DFT results

SrAuZn2Si (I4mm)
functional: r2SCAN meta-GGA
Sr 4d partial density of states at the Fermi level per eV per Sr atom: 0.43
Au 5d partial density of states at the Fermi level per eV per Au atom: 0.062
Zn 3d partial density of states at the Fermi level per eV per Zn atom: 0.007
Si 3p partial density of states at the Fermi level per eV per Si atom: 0.30

orthorhombic La3Au9In2 (Immm)
functional: r2SCAN meta-GGA
La 5d partial density of states at the Fermi level per eV per La atom: 0.80
La 4f partial density of states at the Fermi level per eV per La atom: 0.11
Au 5d partial density of states at the Fermi level per eV per Au atom: 0.063
In 5s partial density of states at the Fermi level per eV per In atom: 0.055
In 5p partial density of states at the Fermi level per eV per In atom: 0.49

Sc2Zn2Sn (P4/mbm)
functional: r2SCAN meta-GGA
Sc 3d partial density of states at the Fermi level per eV per Sc atom: 0.62
Zn 3d partial density of states at the Fermi level per eV per Zn atom: 0.010
Sn 5s partial density of states at the Fermi level per eV per Sn atom: 0.016
Sn 5p partial density of states at the Fermi level per eV per Sn atom: 0.11

La2Pt5Zn3 (Ibam)
functional: r2SCAN meta-GGA
La 5d partial density of states at the Fermi level per eV per La atom: 0.38
La 4f partial density of states at the Fermi level per eV per La atom: 0.048
Pt 5d partial density of states at the Fermi level per eV per Pt atom: 0.13
Zn 3d partial density of states at the Fermi level per eV per Zn atom: 0.007

Hf2RhIr (Cmcm)
functional: r2SCAN meta-GGA
Hf 5d partial density of states at the Fermi level per eV per Hf atom: 0.24
Rh 4d partial density of states at the Fermi level per eV per Rh atom: 0.22
Ir 5d partial density of states at the Fermi level per eV per Ir atom: 0.22

Hg2Os2O7 pyrochlore
functional: r2SCAN meta-GGA
Hg 5d partial density of states at the Fermi level per eV per Hg atom: 0.015
Os 5d partial density of states at the Fermi level per eV per Os atom: 0.28
O 2p partial density of states at the Fermi level per eV per O atom: 0.080

quaternary Heusler MnFeCoSi
functional: r2SCAN meta-GGA
Mn 3d partial density of states at the Fermi level per eV per Mn atom: 0.30
Fe 3d partial density of states at the Fermi level per eV per Fe atom: 0.58
Co 3d partial density of states at the Fermi level per eV per Co atom: 0.22
Si 3p partial density of states at the Fermi level per eV per Si atom: 0.071

hexagonal Sc8CuIn3 (P63mc)
functional: r2SCAN meta-GGA
Sc 3d partial density of states at the Fermi level per eV per Sc atom: 0.94
Cu 3d partial density of states at the Fermi level per eV per Cu atom: 0.14
In 5s partial density of states at the Fermi level per eV per In atom: 0.009
In 5p partial density of states at the Fermi level per eV per In atom: 0.16

Cu5S4 (I-42m)
functional: r2SCAN meta-GGA
Cu 3d partial density of states at the Fermi level per eV per Cu atom: 0.52
S 3p partial density of states at the Fermi level per eV per S atom: 0.75

monoclinic NbWMo3 (C2/m)
functional: r2SCAN meta-GGA
Nb 4d partial density of states at the Fermi level per eV per Nb atom: 0.37
W 5d partial density of states at the Fermi level per eV per W atom: 0.32
Mo 4d partial density of states at the Fermi level per eV per Mo atom: 0.42

Y3BiSb2 (P-3m1)
functional: r2SCAN+rVV10
Y 4d partial density of states at the Fermi level per eV per Y atom: 0.14
Bi 6s partial density of states at the Fermi level per eV per Bi atom: 0.00
Bi 6p partial density of states at the Fermi level per eV per Bi atom: 0.098
Sb 5s partial density of states at the Fermi level per eV per Sb atom: 0.00
Sb 5p partial density of states at the Fermi level per eV per Sb atom: 0.076

tetragonal YAgAuSi2 (I-4m2)
functional: r2SCAN meta-GGA
Y 4d partial density of states at the Fermi level per eV per Y atom: 0.37
Ag 4d partial density of states at the Fermi level per eV per Ag atom: 0.047
Au 5d partial density of states at the Fermi level per eV per Au atom: 0.060
Si 3p partial density of states at the Fermi level per eV per Si atom: 0.18

tetragonal Y2UAs3 (I4/mmm)
functional: r2SCAN meta-GGA
Y 4d partial density of states at the Fermi level per eV per Y atom: 0.22
U 6d partial density of states at the Fermi level per eV per U atom: 0.20
U 5f partial density of states at the Fermi level per eV per U atom: 0.92
As 4s partial density of states at the Fermi level per eV per As atom: 0.001
As 4p partial density of states at the Fermi level per eV per As atom: 0.055

tetragonal Mn2Pd9Al (P4/mmm)
functional: r2SCAN meta-GGA
Mn 3d partial density of states at the Fermi level per eV per Mn atom: 0.21
Pd 4d partial density of states at the Fermi level per eV per Pd atom: 0.81
Al 3p partial density of states at the Fermi level per eV per Al atom: 0.18

Ba2Cu3AgAs4 (P-4m2)
functional: r2SCAN meta-GGA
Ba 5d partial density of states at the Fermi level per eV per Ba atom: 0.19
Cu 3d partial density of states at the Fermi level per eV per Cu atom: 0.25
Ag 4d partial density of states at the Fermi level per eV per Ag atom: 0.15
As 4s partial density of states at the Fermi level per eV per As atom: 0.025
As 4p partial density of states at the Fermi level per eV per As atom: 0.62

monoclinic Ca2Sc3Pt4 (P21/c)
functional: r2SCAN meta-GGA
Ca 3d partial density of states at the Fermi level per eV per Ca atom: 0.26
Sc 3d partial density of states at the Fermi level per eV per Sc atom: 0.75
Pt 5d partial density of states at the Fermi level per eV per Pt atom: 0.12

rhombohedral CoNi2Pd (R3m)
functional: r2SCAN meta-GGA
Co 3d partial density of states at the Fermi level per eV per Co atom: 0.85
Ni 3d partial density of states at the Fermi level per eV per Ni atom: 1.10
Pd 4d partial density of states at the Fermi level per eV per Pd atom: 0.60

LaPdAuIn (R3m)
functional: r2SCAN meta-GGA
La 5d partial density of states at the Fermi level per eV per La atom: 0.86
La 4f partial density of states at the Fermi level per eV per La atom: 0.091
Pd 4d partial density of states at the Fermi level per eV per Pd atom: 0.27
Au 5d partial density of states at the Fermi level per eV per Au atom: 0.088
In 5s partial density of states at the Fermi level per eV per In atom: 0.040
In 5p partial density of states at the Fermi level per eV per In atom: 0.80

tetragonal Sc5Ni4Pd (P4/mmm)
functional: r2SCAN meta-GGA
Sc 3d partial density of states at the Fermi level per eV per Sc atom: 0.55
Ni 3d partial density of states at the Fermi level per eV per Ni atom: 0.46
Pd 4d partial density of states at the Fermi level per eV per Pd atom: 0.16

rhombohedral NiPt2Ag (R3m)
functional: r2SCAN meta-GGA
Ni 3d partial density of states at the Fermi level per eV per Ni atom: 0.92
Pt 5d partial density of states at the Fermi level per eV per Pt atom: 0.65
Ag 4d partial density of states at the Fermi level per eV per Ag atom: 0.066

tetragonal Sr2Cu3O2Se2 (I4/mmm)
functional: r2SCAN meta-GGA
Sr 4d partial density of states at the Fermi level per eV per Sr atom: 0.027
Cu 3d partial density of states at the Fermi level per eV per Cu atom: 0.29
O 2p partial density of states at the Fermi level per eV per O atom: 0.057
Se 4p partial density of states at the Fermi level per eV per Se atom: 0.35

orthorhombic Hf6ZrNb (Amm2)
functional: r2SCAN meta-GGA
Hf 5d partial density of states at the Fermi level per eV per Hf atom: 0.68
Zr 4d partial density of states at the Fermi level per eV per Zr atom: 0.81
Nb 4d partial density of states at the Fermi level per eV per Nb atom: 0.97

tetragonal MgRh2Zn (P4/mmm)
functional: r2SCAN meta-GGA
Rh 4d partial density of states at the Fermi level per eV per Rh atom: 0.68
Zn 3d partial density of states at the Fermi level per eV per Zn atom: 0.027

tetragonal Sr2PdCu4Sb3 (P-4m2)
functional: r2SCAN meta-GGA
Sr 4d partial density of states at the Fermi level per eV per Sr atom: 0.16
Pd 4d partial density of states at the Fermi level per eV per Pd atom: 0.19
Cu 3d partial density of states at the Fermi level per eV per Cu atom: 0.11
Sb 5s partial density of states at the Fermi level per eV per Sb atom: 0.015
Sb 5p partial density of states at the Fermi level per eV per Sb atom: 0.36